Calculations on K on In's site in ZnInGaO4 (R3m) (ordered model, charge -2, no free-carrier scattering, 1e20 defects/cm³, averaged over directions) with PBEsol (partly with r²SCAN force constants) + T-matrix and Boltzmann transport (remark: the same calculation in r2SCAN missed its lab check on dopants that give free carriers; the defect's scattering is probably a little low; the real, disordered material conducts heat much less well) yield a lattice thermal conductivity at 300 K with a boundary scattering length of 20 nm of 4.97 W/(m K), a lattice thermal conductivity at 300 K with a boundary scattering length of 100 nm of 8.54 W/(m K) and a lattice thermal conductivity at 300 K with a boundary scattering length of 1000 nm of 14.0 W/(m K).

Calculations on a Fe_{i} center in wurtzite ZnO (defect conc. 1E20/cm3, q = +2, 4 unpaired e⁻, directional avg., excl. free-carrier scattering) with HSE06 (partly with r²SCAN force constants) + T-matrix and Boltzmann transport (remark: the same calculation in r2SCAN missed its lab check on dopants that give free carriers; the defect's scattering is probably a little low; leaves out scattering by the defect's spin or reorientation) yield a LTC at 300 K with the defect modelled as massless and altering only the interatomic force constants of 29.0 W/(m K).

Calculations on a Pd_{Ga} center in hexagonal GaN (defect conc. 1E20/cm³, zero charge, 3 unpaired e⁻) with r²SCAN + T-matrix and Boltzmann transport (remark: this method missed its lab check; leaves out scattering by the defect's spin or reorientation) yield a 300 K lattice thermal conductivity k_⊥c of 122 W/(m K) and a c-axis lattice thermal conductivity κ_L at 300 K of 123 W/(m K).

With r²SCAN + T-matrix and Boltzmann transport, we obtain for Ga on Zn's site in zinc-blende ZnSe (F-43m) (charge +1, no free-carrier scattering, 1e20 defects/cm³) (remark: this method missed its lab check on dopants that give free carriers; the defect's scattering is probably a little low) a lattice thermal conductivity at 300 K with a boundary scattering length of 20 nm of 3.96 W/(m K), a lattice thermal conductivity at 300 K with a boundary scattering length of 100 nm of 7.93 W/(m K) and a lattice thermal conductivity at 300 K with a boundary scattering length of 1000 nm of 13.4 W/(m K).